HSE06 (partly with r2SCAN force constants) + T-matrix and Boltzmann transport gives interstitial Fe in 3C-SiC [F-43m] (neutral, 2 unpaired electrons, 1e20 defects/cm³) (remark: the same calculation in r2SCAN missed its lab check; leaves out scattering by the defect's spin or reorientation; from a small supercell, whose images affect the defect strongly) a mean phonon-defect scattering rate (2 THz) of 0.66 ns⁻¹, a mean phonon-defect scattering rate (3 THz) of 6.0 ns⁻¹, a mean phonon-defect scattering rate (4 THz) of 64 ns⁻¹, a mean phonon-defect scattering rate (6 THz) of 210 ns⁻¹, a mean phonon-defect scattering rate (8 THz) of 120 ns⁻¹ and a mean phonon-defect scattering rate (12 THz) of 120 ns⁻¹. rev-vdW-DF2//r2SCAN+rVV10 predicts that the reaction B2H6(g) → BH3* + BH3(g) (dissociative adsorption) at the two atoms of one dimer (bare Si and bare Si) on (001)-(2×1) surface of Si<sub>0.75</sub>Ge<sub>0.25</sub> strained to silicon (−1.0%), hydrogen-terminated away from the reaction site (2.36 nm² cell) (remark: not checked against measurements; one random arrangement of the alloy) has an adsorption energy before reaction (negative if bound) of -0.29 eV and a reaction energy (from the separated reactants to the separated products) of 0.02 eV. optB86b-vdW gives a stack of α-In2Se3 (fourfold side down), α-In2Se3 (fourfold side up) and α-In2Se3 (fourfold side down) (bottom to top) in AbBcA BaCcB CaAbC stacking (sites lettered from the bottom, anions in capitals) (remark: not checked against measurements) a spacing between the facing atomic planes of layers 1 and 2 (from the bottom) of 2.926 Å and a spacing between the facing atomic planes of layers 2 and 3 (from the bottom) of 3.026 Å. r2SCAN+rVV10//rev-vdW-DF2 predicts that a (100)-oriented surface of molybdenum silicide (Mo<sub>5</sub>Si<sub>3</sub>) [I4/mcm, #140] (outer planes as cut: Mo2/Mo2Si2/Mo2/Si2 at depths of 0.0/0.7/1.5/2.4 Å, axes: 9.7 × 9.7 × 4.9 Å) (remark: not checked against measurements) has a work function of 4.30 eV. ωB97M-V without VV10//ωB97X-D3(BJ) gives gaseous ZrF4(OMe2) (name: (dimethyl ether)tetrafluorozirconium) a dipole moment of 5.39 D. PBE0-D3(BJ) gives the gas-phase reaction Si(NMe2)3(OEt) → Si(NMe2)3(OH) + C2H4 (remark: not checked against measurements) an activation enthalpy at 298 K (one step) of 263.6 kJ/mol and an activation entropy at 298 K and 1 bar (one step) of 7 J/(mol K). r2SCAN + T-matrix and Boltzmann transport predicts that As on Al's site in alpha-Al2O3 [R-3c] (charge +2, no free-carrier scattering, 1e20 defects/cm³, averaged over directions) (remark: this method missed its lab check on dopants that give free carriers; the defect's scattering is probably a little low) has a lattice thermal conductivity at 300 K (free paths limited by boundaries to 20 nm) of 11.4 W/(m K), a lattice thermal conductivity at 300 K (free paths limited by boundaries to 100 nm) of 18.4 W/(m K) and a lattice thermal conductivity at 300 K (free paths limited by boundaries to 1000 nm) of 27.2 W/(m K). harmonic transition-state theory on rev-vdW-DF2 gives the reaction Ti(N(CH3)2)CpN* + H* → TiCpN* + HN(CH3)2* on N/Ti-terminated TiN(100) (remark: this method missed its lab check on barriers; the saddle is only one stage's, and another may be higher; DFT didn't follow the whole path) a log10 of the forward rate constant in s⁻¹ (200 °C, per site at unit coverages) of -1.5, a log10 of the forward rate constant in s⁻¹ (300 °C, per site at unit coverages) of 1.4 and a log10 of the forward rate constant in s⁻¹ (400 °C, per site at unit coverages) of 3.5.